hexagonal InGaSe2 (P63mc, #186), point defect Ge_Ga, under -1.5% of biaxial strain in the (0001) plane, 1 in 8 | LDA (remark: doubtful: the moment doesn't fit the electron count, so bands are partly filled on this k-mesh) | calculated gap between the highest occupied and lowest unoccupied levels 0.000 eV
Li7TaO6 (R3), Ni substituting for Li (site 3 of 3), 14.3% Ni | HSEsol | calculated gap between the highest occupied and lowest unoccupied levels 0.000 eV | total spin moment ms of the cell 1 μ_B | maximum local spin moment 1.048 μ_B
CaCl2-type TiO2 (Pnnm), N substituting for O, under -1.5% of biaxial strain in the (100) plane, 1 in 32 | HSEsol | calculated gap between the highest occupied and lowest unoccupied levels 2.316 eV | total spin moment ms of the cell 1 μ_B | maximum local spin moment 0.634 μ_B
t-Te, point defect Te_i^{0}, 27-atom cell | LDA | calculated gap between the highest occupied and lowest unoccupied levels 0.000 eV
Si3Ge5 (Cm), Sb substituting for Si (next to 1 Ge and 3 Si), 8.33% Sb | PBEsol | calculated gap between the highest occupied and lowest unoccupied levels 0.000 eV
trigonal HfZrSe4 (P-3m1, #164), point defect V_Hf^{0}, 24-atom cell | PBE | calculated gap between the highest occupied and lowest unoccupied levels 0.000 eV
monoclinic SnGe7 (Cm, #8), point defect As_Ge (site 7 of 7), 1 in 28 | PBEsol | calculated gap between the highest occupied and lowest unoccupied levels 0.000 eV
β-Ge3N4 (P63/m, #176), point defect C_N (site 2 of 2), 1 in 16 | HSE06@PBE | calculated gap between the highest occupied and lowest unoccupied levels 1.794 eV | total spin moment ms of the cell 1 μ_B | maximum local spin moment 0.243 μ_B